According to optB88-vdW, Pd5SnP (space group P4/mmm) has an electronic density of states near the Fermi level (within about 0.4 eV) of 0.412 states/eV per atom. At the DFT (PBEsol) level, a neutral vacancy on the Zn sublattice (site 3 of 3) in Cu4MgZn3 (space group P4/mmm, No. 123) (32-atom supercell) shows an electronic density of states near the Fermi level (within about 0.4 eV) of 0.267 states/eV per atom. At the DFT (PBEsol) level, Cu2Ir2O5S (space group Cm, No. 8) shows an electronic density of states near the Fermi level (within about 0.4 eV) of 0.567 states/eV per atom. According to r2SCAN meta-GGA, Mn substituting for Nb (12-fold site) in Nb3B2 (space group P4/mbm) (2.78% Mn) has an electronic density of states near the Fermi level (within about 0.4 eV) of 0.299 states/eV per atom. At the SCAN level, a neutral Zn interstitial in AlMg6Zn (space group C2/m, No. 12) (32-atom supercell) shows an electronic density of states near the Fermi level (within about 0.4 eV) of 0.369 states/eV per atom. According to r2SCAN+rVV10, a neutral Co antisite on the Fe site in Co3Fe2Ge (space group P-3m1, No. 164) (36-atom supercell) (remark: doubtful) has an electronic density of states near the Fermi level (within about 0.4 eV) of 0.286 states/eV per atom and a spin polarization near the Fermi level of 0.64 %. At the DFT (PBEsol) level, Ag3AuSn4 (space group Cmce, No. 64) shows an electronic density of states near the Fermi level (within about 0.4 eV) of 0.350 states/eV per atom and an alloy formation enthalpy from the P63/mmc parent compounds AuSn and AgSn of -5.149 meV/atom. At the DFT-LDA level, a neutral Sc interstitial in Ag3InSc3Se8 (space group R-3m, No. 166) (30-atom supercell) shows an electronic density of states near the Fermi level (within about 0.4 eV) of 0.152 states/eV per atom. At the vdW-DF2 level, Al substituting for Sb in Ni2SnSb (space group Pmmn) (1 in 8) shows an electronic density of states near the Fermi level (within about 0.4 eV) of 0.485 states/eV per atom. According to HSE06 hybrid DFT, Pd substituting for Pt (site 2 of 2) in Pt2Al (space group Pnma) (6.25% Pd) has an electronic density of states near the Fermi level (within about 0.4 eV) of 0.275 states/eV per atom. At the HSE12 level, Sr2MgCu3As4 (space group P-4m2) shows an electronic density of states near the Fermi level (within about 0.4 eV) of 0.084 states/eV per atom. At the DFT-LDA level, Ni substituting for Si in HfSiW (space group Pnma, No. 62) (1 out of 8) shows an electronic density of states near the Fermi level (within about 0.4 eV) of 0.401 states/eV per atom. According to DFT-LDA, a neutral vacancy on the Ti sublattice in Al5Ti (space group Cmmm, No. 65) (36-atom supercell) has an electronic density of states near the Fermi level (within about 0.4 eV) of 0.510 states/eV per atom. At the r2SCAN meta-GGA level, K substituting for Sr (14-fold site) in Bi3Sr5 (space group P6_3/mcm, No. 193) (1 out of 20) (remark: doubtful: a missing or small moment may come from starting with too little spin, or none) shows an electronic density of states near the Fermi level (within about 0.4 eV) of 0.256 states/eV per atom. According to rVV10, Te substituting for Se (site 8 of 8) in MoSe8TaW2 (space group Cm, No. 8) (3.12% Te doping) has an electronic density of states near the Fermi level (within about 0.4 eV) of 0.301 states/eV per atom. At the r2SCAN+D3(BJ)-ATM level, a neutral W vacancy (site 1 of 3) in TaW5Mo2 (space group Pbam) (32-atom cell) shows an electronic density of states near the Fermi level (within about 0.4 eV) of 0.519 states/eV per atom.